First-principles data

TiMnRhSn (F-43m, #216), on the lattice of TiMnRhGe by PBEsol → min. optical phonon freq. at Γ (imag. as negative) 260.4 cm⁻¹
LiO8 (Cm) by r2SCAN+D3(BJ) → cell volume per atom 10 Å³ per atom
CsKPF6 (P3m1, #156) by r2SCAN (remark: doubtful: it relaxed to a cell whose proportions differ from the given one's by over 8%) → heat of formation -2.6 eV atom⁻¹
CaMgGe (Pnma) by r2SCAN → Hill shear modulus 43.30 GPa, Hill Young's modulus E_H 101.6 GPa, Poisson's ratio (Hill) 0.173, isotropic aggregate V_P 5.775 km s⁻¹, shear sound speed (polycrystalline) 3.631 km s⁻¹
PtNi3Ge2Si2 (Amm2, #38) by r2SCAN → a-axis length 3.346 Å, lattice parameter b 6.450 Å, lattice parameter c 9.632 Å, D_calc 9.148 g cm⁻³, average nearest-neighbor distance 2.386 Å
PbHgSTe (Pmm2, #25) by PET-OMAD-S (machine-learned potential) (remark: without LO-TO splitting) → highest phonon wavenumber at q = 0 (without LO–TO splitting) 215 cm⁻¹
ZrTiS2Se2 (P3m1) by SCAN0 → calculated smallest valence-to-conduction band gap at the same k-point 1.895 eV
VNi2Al (Fm-3m) by SevenNet-0 (machine-learned potential) → heat of formation -0.4 eV atom⁻¹
spinel nickel orthogermanate, +2% biaxial strain in the (001) plane by rigid-ion Morse (force field) → E(ε) − E(0) 6.566 meV atom⁻¹, average in-plane stress (tensile positive) 5.009 GPa
TiMo3S5Te3 (P3m1) by r2SCAN+D3(BJ) → cell volume per atom 21 Å³ per atom
CsAgOsO4 (I-4), on the lattice of CsNaOsO4 by r2SCAN+D3(BJ) → min. optical phonon freq. at Γ (imag. as negative) 50.33 cm⁻¹
SrNiBr6 (R-3m, #166) by PBEsol → C33 62.15 GPa, C44 20.68 GPa, Poisson's ratio (Hill) 0.265, isotropic aggregate V_P 2.506 km s⁻¹, shear sound speed (polycrystalline) 1.417 km s⁻¹, Debye temperature from elastic wave velocities 154.3 K
SrCaMgTeO6 (Cm, #8) by optPBE-vdW → electron effective mass m* 0.50 m₀
Mg2FeH6 (dimagnesium iron hexahydride) (Fm-3m, #225) by LDA → calculated bandgap energy 1.8 eV
PtSe (R3m, #160) by HSE06 → cell volume per atom 19 Å³ per atom
Au3Sn6BiSb2 (C2/m, #12), +0.75% uniaxial strain along [001] by HISS → cell volume per atom 26 Å³ per atom
fluorite-type platinum dialuminide by LDA → min. optical phonon freq. at Γ (imag. as negative) 243.2 cm⁻¹
cubic gallium(III) antimonide by PET-OMat-S (machine-learned potential) → cell volume per atom 30 Å³ per atom
Li4BaN2 (I41/amd) by PBEsol → calculated smallest valence-to-conduction band gap at the same k-point 1.029 eV
Hf2ZrGa3Al6 (Fmmm, #69), at 6 GPa by PBEsol → cell volume per atom 16 Å³ per atom
MgYScPt2 (I-4m2, #119) by N12-SX → average DOS within approximately ±0.2 eV of the Fermi level 0.556 states/eV per atom
InB2P2Sb (P3m1, #156) by RPA@r2SCAN → heat of formation 0.2 eV atom⁻¹
HfZr4S3Se7 (P3m1), +3% uniaxial strain along [11-20], other dimensions held by rVV10 (remark: without LO-TO splitting) → highest phonon wavenumber at q = 0 (without LO–TO splitting) 294 cm⁻¹
V3Cu2 (I4/mmm, #139) by PBEsol+DMFT → largest long-lived d-shell local moment in the paramagnetic state 0.252 Bohr magnetons, highest instantaneous on-site magnetic moment of the d electrons 1.951 Bohr magnetons, ratio of the quasiparticle effective mass to the band mass 1.281
BaLa2YRu (P4/mmm) by PBEsol → bulk elastic modulus 41 GPa
Ga2Al2Te5Se (Cm, #8) by PET-OMat-S+D3(BJ) (machine-learned potential) (remark: without LO-TO splitting) → highest phonon wavenumber at q = 0 (without LO–TO splitting) 298 cm⁻¹
Ba2YO4 (I4/mmm), on the lattice of Ba2InO4 by r2SCAN+SOC → calculated bandgap energy 0.0 eV
BaCaPd (P2_1/m, #11) by PET-OMat-S (machine-learned potential) → min. optical phonon freq. at Γ (imag. as negative) 56.45 cm⁻¹
BeHgS2 (Cm, #8) by DD-RSH-CAM → calculated smallest valence-to-conduction band gap at the same k-point 2.533 eV
BiAlPAs (Cc) by rVV10 → heat of formation -0.1 eV atom⁻¹
Zr2Hf3Ir (R-3m) by MACE-MPA-0 (machine-learned potential) (remark: without LO-TO splitting) → highest phonon wavenumber at q = 0 (without LO–TO splitting) 154 cm⁻¹
AuPt2Zn (I-4m2, #119), -3% biaxial strain in the (001) plane by HSE06 → cell volume per atom 15 Å³ per atom